DFT results

Calculations on an O vacancy near the interface of amorphous La2O3 on amorphous HfO2 (3.2 Å into the amorphous HfO2 from interface 2, at a site bonded to 3 Hf) with hybrid DFT (HSE06) (remark: one site in one model; not converged with the cell's size; a lower structure may be missing; this method missed its lab check; includes rebonding) yield a mass-weighted displacement ΔQ between the charge states (+2/0) of 19.3 amu^½ Å.
With r²SCAN + T-matrix and Boltzmann transport, we obtain for substitutional Se on the O site (Se(O)) in c-In₂O₃ (1E20 defects/cm3 of charge +4, Se shifted off its lattice site (interstitial-like, adjacent vacancy), phonon scattering by carriers not included) (remark: this method missed its lab check on dopants that give free carriers; the defect's scattering is probably a little low) a lattice thermal conductivity at 200 K of 10.3 W/(m K), a lattice thermal conductivity at 400 K of 6.10 W/(m K) and a lattice thermal conductivity at 600 K of 4.59 W/(m K).
With r²SCAN on HSE06 geometries, we obtain for substitutional Mn on the Hf site (Mn(Hf)) in ordered Hf₀.₅Zr₀.₅O₂ (Pc, no. 7) (polar orthorhombic phase, Hf and Zr in alternate (001) planes, charge +1, spin 2, about C1 symmetry, nucleus: O with 1 Mn at 1.88 Å, 1 Hf at 2.14 Å and 2 Zr at 2.15 to 2.33 Å, 1.88 Å from the atom with the most spin) (remark: a state with opposed spins is lower; the ground state is unsure) a quadrupole coupling eQVzz/h of ¹⁷O of -3.47 MHz and a net spin on the atom (in its Voronoi cell) of -0.008 electrons.
With rev-vdW-DF2, we obtain for Ir(Me-amd)(CO)2 adsorbed on Ir(111) precovered with 5.6 CO per nm² (1.61 nm² cell, Me-amd: N,N'-dimethylacetamidinate) a net Bader charge on the adsorbate of 0.23 e, a work function change on adsorption of -0.74 eV and a highest harmonic wavenumber of the adsorbate of 3061 cm-1.
Calculations on interstitial O atom at an intrinsic stacking fault (ISF) on (111) in cubic Au (Fm-3m, no. 225) with r²SCAN (VASP) (remark: not checked against measurements) yield a segregation energy (on the lowest site in the fault, negative if bound) of -0.016 eV.
Calculations on SiHI₂ adsorbed on a PtSi(011) slab (axes b < a < c), Si-terminated and precovered with 5.1 F per nm² (simulation cell of 1.58 nm² in the surface plane) with RPBE//rev-vdW-DF2 (remark: the same calculation in rev-vdW-DF2 missed its lab check on clean surfaces) yield a formation energy (against HI(g), SiH4(g) and H2(g)) of -0.43 eV and a change in adsorption energy from the clean surface (positive if weaker) of 1.43 eV.
Calculations on the etch reaction CoCl2(s) + N2H4(g) → CoCl2(N2H4)(g) of CoCl₂ bulk phase (R-3m) with HSE06-D3(BJ)//r²SCAN+rVV10 (remark: only r2SCAN+rVV10 has a lab check's verdict) yield an overall reaction energy per atom removed of 1.08 eV.
With HSE06 on r²SCAN geometries, we obtain for BP (F-43m) with 6.25% of the B atoms replaced by Cd (2.7×10²¹ cm⁻³) (periodic dopants in the neutral charge state, lattice vectors of the r2SCAN-relaxed undoped host, spin-orbit effects omitted) (remark: not checked against measurements; its carriers are neither clearly free nor bound; the valence band edge is ill-defined) a computed mean energy of the impurity band in the gap (above the valence band edge) of 0.26 eV, a computed bottom of the impurity band in the gap (above the valence band edge) of -0.19 eV, a computed top of the impurity band in the gap (above the valence band edge) of 0.82 eV, a filling of the impurity band in the gap of 57 %, a share on Cd of the impurity band in the gap of 15 % and a share on Cd's neighbors of the impurity band in the gap of 34 %.
With ωB97M-V//ωB97X-D3(BJ), we obtain for the dissociation of Cr(CO)₄(PH₃)⁺ into Cr(CO)₄ and PH₃⁺ in the gas phase (remark: not checked against measurements; far from the other functionals; the double hybrid and the other functionals disagree; a ground state's spin is unsure) a dissociation energy at 0 K of 4.39 eV.
Calculations on an O atom (bonded to 4 Zn; 2.96 Å from the defect) at interstitial H (charge +1; as a hydroxyl; nearest metals Zn at 2.3 Å, Ga at 2.4 Å, Zn at 2.5 Å, Ga at 2.6 Å and Zn at 3.1 Å) in amorphous phase of In-Ga-Zn-O with 1:1:4 cation stoichiometry with HSE06 on r²SCAN geometries (remark: such values missed their lab check; a learned potential made the glass; includes a lasting rearrangement of the glass) yield a quadrupole coupling C_Q of ¹⁷O of 2.27 MHz.
Calculations on the reaction O-P(NMe2)2* + H2O → O-P(NMe2)(OH)* + HNMe2 (co-reactant's ligand exchange; following O-H* + P(NMe2)3 → O-P(NMe2)2* + HNMe2; the grafted P is bonded to one O of the surface) on α-cristobalite SiO₂(101) surface with 4.9 single silanol groups/nm² (periodic cell with a 1.63 nm² cross section) with HSE06-D3(BJ)//r²SCAN+rVV10 yield a lowest unoccupied level of the slab (after the step, with any gaseous product gone, relative to vacuum) of -0.93 eV.
With harmonic transition-state theory on RPBE//rev-vdW-DF2, we obtain for the reaction NbCl5* → NbCl4* + Cl* on Si-terminated NbSi2(10-12) precovered with 13.7 Si per nm² (1.53 nm² cell) (remark: the layer has a lower arrangement that the search missed; the surface itself rearranges; may be too fast, as any rise to the separated fragments isn't counted) a log10 of the reaction probability per collision from the gas (300 °C) of -2.2.
With r²SCAN+rVV10 with HSE06 band edges, we obtain for substitutional Re on the Al site (Re(Al)) in AlSb (at the chemical-potential limit giving the lowest formation energy, Δμ(Re) = -0.21 eV, Δμ(Al) = -0.48 eV (elemental references)) (remark: not checked against measurements) a formation energy with Fermi level at valence band top (charge +2) of 3.24 eV, a formation energy with Fermi level at valence band top (charge +1) of 3.30 eV, a formation energy with Fermi level at valence band top (charge 0) of 3.69 eV, a formation energy with Fermi level at valence band top (charge -1) of 5.17 eV, a formation energy with Fermi level at valence band top (charge -2) of 7.16 eV and a formation energy with Fermi level at valence band top (charge -3) of 9.59 eV.
Calculations on substitutional Ag on the Si site (Ag(Si)) in β-Si₃N₄ (charge -1, spin 1, about Cs symmetry, nucleus: N with 2 Si at 1.69 Å and 1 Ag at 2.03 Å, 2.03 Å from the atom with the most spin) with hybrid DFT (HSE06) yield a principal ¹⁴N hyperfine value (smallest in size) of 14.6 MHz, a principal ¹⁴N hyperfine value (middle in size) of 19.0 MHz, a principal ¹⁴N hyperfine value (largest in size) of 38.7 MHz and a core-polarization part of the isotropic ¹⁴N hyperfine coupling of -9.01 MHz.
With LAK on r²SCAN geometries, we obtain for an In atom (with a share of the trapped electrons; neighbours O at 2.15, 2.18, 2.23 and 2.27 Å; nearest metal In at 2.77 Å; 3.96 Å from the defect) at interstitial H (charge -1; as a hydroxyl; nearest metals Ga at 2.4 Å, In at 2.5 Å, In at 2.6 Å, Ga at 2.6 Å and Ga at 2.8 Å) in amorphous In-Ga oxide (In:Ga = 1:1) (remark: such values missed their lab check, which had only other elements; a learned potential made the glass; it may ionize in a larger cell; metals trap two of the electrons, and in HSE06 such forms are almost never as stable as charge +1; includes a lasting rearrangement of the glass) a quadrupole coupling C_Q of ¹¹⁵In of -271 MHz and a field-gradient asymmetry η of 0.77.
With r²SCAN with semicore states, we obtain for the 12 Ga atoms in a-Ga-Zn-O (cation ratio Ga:Zn = 1:5) (non-defective cell, melt-quench realization 4) (remark: such values missed their lab check; a learned potential made the glass) a mean size of the quadrupole coupling C_Q of ⁷¹Ga (over all) of 16.5 MHz.